DFT results

Task: estimate the r²SCAN result for a Ga atom (with a share of the trapped electrons; neighbours O at 1.86, 1.87 and 1.92 Å; nearest metal Ga at 2.44 Å; 1.45 Å from the defect) at an O vacancy (charge 0; the missing O was bonded to 2 Ga and 1 Zn; nearest metals Ga at 1.5 Å, Ga at 1.6 Å, Zn at 1.9 Å, Zn at 3.1 Å and Ga at 3.7 Å) in amorphous InGaZnO4 of low density (5.24 g/cm³) (remark: such values missed their lab check; a learned potential made the glass).
Answer: ⁷¹Ga quadrupole coupling constant (C_Q) 18.0 MHz and η_Q 0.67